Calculated properties

Mg7ZnO8 in P2/m, at 4.5 GPa; PBE; electron effective mass m* 0.35 m0
ordered W₀.₅Mo₀.₅O₃, 2D slab, -1% in-plane uniaxial strain perpendicular to the shortest lattice vector; PBE; electron effective mass m* 0.46 m0
ordered Si₀.₂₅Sn₀.₅Ge₀.₂₅O₂ in Cmm2; r2SCAN; electron effective mass m* 0.26 m0
CaNbAsO6 in P312; SCAN; electron effective mass m* 0.69 m0